DFT results

Q: What does MACE-MPA-0 (machine-learned potential) give for monoclinic Cu₂CdSnS₃Se (Cc, monoclinic)?
A: The formation energy is -0.34 eV/atom.

Q: What does SCAN+rVV10 give for rhombohedral HfWS₃Se (R3m, rhombohedral) (in the unit cell of TiWS₃Se)?
A: The density of states N(E) averaged over approximately E_F ± 0.2 eV is 0.214 states/eV per atom.

Q: What does MGGAC give for monoclinic Ca₂Pd₆Ga (C2/m, monoclinic) (uniaxial [100] strain of +2%)?
A: The density of states N(E) averaged over approximately E_F ± 0.2 eV is 0.310 states/eV per atom.

Q: What does EAM (force field) give for cubic TiPt₄Cu (F4̄3m, cubic)?
A: The cell volume per atom is 15.5 Å3/atom.